Simulation summary

1. Ir(111) surface with a 1/4 ML (2×2) oxygen overlayer in fcc hollow sites, surface Ir atom (bonded to 9 Ir, and to N of the adsorbate; 1.2 Å below the adsorbate-free surface's top heavy atom) beside intact adsorbed benzotriazole, areal coverage of 0.98 per square nanometer: r2SCAN ΔSCF on r2SCAN+rVV10 geometries (remark: its lab check passed, but had no case like this) Ir 4f7/2 core-level binding energy relative to EF (calibrated against one experimental peak) 60.63 eV, Ir 4f7/2 relative binding energy (substrate line set to zero) -0.18 eV, Ir 4f7/2 CLS in the initial-state approximation, relative to the substrate peak -0.34 eV, final-state contribution to the Ir 4f7/2 core-level shift relative to the substrate peak 0.16 eV